crystal & symmetry & case & method & remark & result \\
\hline
C6H16Al2Cl4N2 & P-1 & -1% uniaxial strain along [010] & rVV10 & - & energy relative to the unstrained cell 0.134 meV/atom; uniaxial stress, positive in tension -0.159 GPa \\
CaRb$_2$F$_2$I$_2$ & I4/mmm & - & PBEsol+D3 & - & energy of formation -2.8 eV/atom \\
HgSe & P3$_2$21 & uniaxially strained by +0.8% along [1$\bar{1}$00] & r²SCAN & - & energy relative to the unstrained cell 0.085 meV/atom; uniaxial stress, positive in tension 0.150 GPa \\
SnSi$_5$C$_6$ & R3 & uniaxially strained by -1% along [0001] & PBEsol & - & mean electron mass 0.38 m_e \\
BiInSe$_2$ & Cm & - & HSE06 & doubtful: it includes the strain energy of another functional's geometry & energy relative to the R3m order with 40% unlike pairs -0.979 meV/atom \\
Au9CuNi2 & Cmmm & - & PBEsol & - & bulk modulus 180 GPa \\
Al$_2$Zn$_5$ & C2/c & - & AM05 & doubtful: it includes the strain energy of another functional's geometry & energy of formation 0.1 eV/atom \\
ZnAuNi$_2$ & P4/mmm & - & LDA & - & net moment 0.1 μB/atom \\
Au$_2$VNb$_2$ & I4/mmm & - & HSE06 & - & lowest optical phonon at the zone centre (negative if imaginary) 63.75 cm⁻¹ \\
Sr$_2$SiCN$_4$ & C2/m & -0.8% (001) biaxial strain & PBEsol & - & longest distance from C to its first shell of neighbours 1.241 Å; strain normal to the (001) plane 1.930 % \\
Mg7CuO8 & R-3m & at 5 GPa & r²SCAN & - & change in volume -2.690 % \\
orthorhombic FeB$_4$ & - & - & PBEsol & - & density of states within about 0.2 eV of the Fermi level 0.370 states/eV per atom \\
Ir4Co5Ni & P4/mmm & - & PBEsol & - & net moment 0.6 μB/atom \\
NaHSe & P4mm & - & HSE06+BSE & - & binding energy of the lowest direct exciton 0.841 eV \\
HgCu$_2$SiS$_2$Se$_2$ & Fmm2 & - & PET-OMat-S+D3(BJ) (machine-learned potential) & - & lowest optical phonon at the zone centre (negative if imaginary) 25.05 cm⁻¹ \\
VRuPdSi3 & Pmm2 & - & r²SCAN & - & energy of formation -0.3 eV/atom \\